| crystal | symmetry | system | functional | remark | result |
|---|---|---|---|---|---|
| SnHfS3Se | P-1 | Br at the Se position (Br_{Se}), 1 out of 4 | HSE06+D3(BJ) | doubtful: it includes the strain energy of another functional's geometry | substitution energy E_sub -0.01 eV |
| La4RuZn2 | C2/m | Co substituting for Ru, 1 in 4 | DFT-PBEsol | - | substitution energy E_sub 0.56 eV |
| Zn3Mg2Se4Te | R3m | (11-20) surface, film 8.2 angstroms in thickness | DFT-r2SCAN | - | E_vac − E_VBM 6.04 eV |
| CsPbAs | R3m | - | PET-OMAD-S+D3(BJ) (machine-learned potential) | - | G_VRH 13.82 GPa; Hill-averaged Young's modulus 35.20 GPa; stiffness matrix element C11 41.33 GPa; stiffness matrix element C12 22.05 GPa; stiffness matrix element C13 15.89 GPa; stiffness matrix element C33 42.86 GPa |
| Hf5TaRu6 | Immm | (001) surface, 6.8 Å film | r2SCAN+SOC | - | density of electronic states g(E) within roughly 0.2 eV on either side of the Fermi level 0.616 states/eV per atom |
| InAl4PAs4 | R3m | - | DFT-HSE06 | - | calculated widest gap in the density of states around EF 1.502 eV; calculated HOMO-LUMO energy gap ΔEHL 1.502 eV |
| GaZn2LiSe4 | I-42m | Ti at the Ga position (Ti_{Ga}), 1 out of 4 | DFT-r2SCAN | - | calculated widest gap in the density of states around EF 1.234 eV; calculated HOMO-LUMO energy gap ΔEHL 0.543 eV |
| HgMg2Se3 | Cc | (010) surface, film 12.7 angstroms in thickness | rev-vdW-DF2 | doubtful: it includes the strain energy of another functional's geometry | surface energy γ 0.44 J/m² |